First-principles data

Within DFT-r2SCAN, monoclinic La6Zn17GaIn6 (C2, No. 5) is found to have a density of states within about 0.4 eV of the Fermi energy of 0.404 states/eV per atom.
A W_Ru center in cubic ruthenia (RuO2) (Pa-3, No. 205) (1 in 8) was studied in DFT-HSE06, where its density of states within about 0.4 eV of the Fermi energy equals 0.309 states/eV per atom.
La3In4Ge (I4/mcm) was studied in DFT-r2SCAN, where its density of states within about 0.4 eV of the Fermi energy equals 0.614 states/eV per atom.
Within HISS, rhombohedral LiSc2NbO6 (R3, No. 146) is found to have a calculated widest gap in the density of states around EF of 6.345 eV and a calculated highest occupied to lowest unoccupied eigenvalue gap of 6.345 eV.
Within DFT-r2SCAN, the (100) surface of CsCuSe (Cmcm) (5.4 Å film) is found to have an electron affinity (EA) of 0.4 eV.
Within DFT-HSE06, baddeleyite-type TiO2 (P21/c) is found to have a calculated widest gap in the density of states around EF of 3.793 eV and a calculated highest occupied to lowest unoccupied eigenvalue gap of 3.793 eV. Experiment gives TiO2 (phase not stated) a band gap of 3.0 eV (bulk).
Within vdW-DF2, a (1 0 1)-oriented surface of tetragonal diiron silicide (Fe2Si) (P4/mmm, No. 123) (10.5 Å film) is found to have a calculated Eg of 0.0 eV.
The (010) surface of CsPbAs (R3m) (19.6 Å film) was studied in SG4, where its calculated smallest direct gap equals 0.642 eV.
A (11-20)-oriented surface of hexagonal NbPtGe (P-6m2, No. 187) (8.6 Å film) was studied in DFT-HSE06 (remark: doubtful), where its work function φ equals 4.6 eV.
Within SG4, Sn5Ge9 (Cm) is found to have a density of states within about 0.4 eV of the Fermi energy of 0.085 states/eV per atom.
A neutral Mo-on-Bi antisite in MoBiF6 (R-3) (32-atom cell, from the pure elements) was studied in DFT-HSE06 (remark: doubtful: it includes the strain energy of another functional's geometry), where its formation energy equals -0.3 eV.
A two-dimensional crystal of orthorhombic GeSSe (Pmm2, No. 25) (2 layers) was studied in r2SCAN+D3(BJ) (remark: doubtful), where its E_vac − E_VBM equals 4.4 eV.
A (1 1 0)-oriented surface of cubic CaMgYZn (F-43m, No. 216) (10.4 Å film) was studied in DFT-HSE06, where its density of states within about 0.2 eV of the Fermi energy equals 0.602 states/eV per atom.
Within HSE06+D3(BJ), orthorhombic In3GaTeSe3 (Pmn21, No. 31) is found to have a calculated widest gap in the density of states around EF of 1.182 eV and a calculated highest occupied to lowest unoccupied eigenvalue gap of 1.182 eV.
Within MS0, a (0 0 1)-oriented surface of monoclinic Pb5Sn2Se7 (C2/m, No. 12) (9.5 Å film) is found to have an electron affinity (EA) of 4.0 eV.
Within OFR2, a neutral Sb vacancy in Zr6GeSb2 (P31m) (27-atom cell) is found to have a density of states within about 0.4 eV of the Fermi energy of 0.663 states/eV per atom.
Within N12-SX, cubic Nb6PtAl (Pm-3, No. 200) is found to have a density of states within about 0.4 eV of the Fermi energy of 0.866 states/eV per atom.
Within DFT-r2SCAN, a neutral Fe-on-Co antisite (next to 1 Co, 4 Fe and 7 Ni) in Fe3Co4Ni5 (P2/m) (24-atom cell) is found to have a density of states within about 0.4 eV of the Fermi energy of 0.646 states/eV per atom, a near-EF spin polarization of -58.46 %, a net spin magnetisation per cell of 39.22 μB and a largest local spin magnetic moment μ_spin of 3.027 μB.
A Sn_Ga center in tetragonal TiIr2Ga (P4/mmm, No. 123) (1 in 8) was studied in DFT-r2SCAN, where its density of states within about 0.4 eV of the Fermi energy equals 0.503 states/eV per atom.
Within DFT-r2SCAN, tetragonal zinc thioindate (ZnIn2S4) (P-42m, No. 111) is found to have a Debye temperature ΘD from the average sound velocity of 274.3 K.
Within DFT-r2SCAN, Mg2NiIn8 (P4/mmm) is found to have a unit cell dimension a of 4.528 Å and a c-axis lattice parameter of 12.23 Å.
The (010) surface of B3NPAs (Cm) (5.9 Å film) was studied in DFT-PBEsol, where its calculated smallest direct gap equals 1.470 eV.
Within DFT-PBEsol, a (0 1 0)-oriented surface of orthorhombic CrGa2Sb2 (Ibam, No. 72) (11.7 Å film) is found to have a density of states within about 0.2 eV of the Fermi energy of 0.142 states/eV per atom and a largest local spin magnetic moment μ_spin of 1.977 μB.
Within DFT-HSE06, monoclinic NiPdAl2 (P21, No. 4) is found to have a density of states within about 0.4 eV of the Fermi energy of 0.242 states/eV per atom.